monoclinic HfO2 [P21/c], Ti on Hf's site next to a vacancy of O, on the O site with 3 Hf neighbours at a mean 2.08 Å, net spin 2 μB at charge 0 and 1 μB at charge -1, in a metastable form at charge -1 / r²SCAN (remark: the spin is unsure; the host also self-traps holes; such energies were too low in their lab check) / vertical luminescence energy for valence-band hole capture, initial defect charge -1: 2.79 eV / vertical absorption energy for exciting a valence band electron to the defect at charge 0: 4.55 eV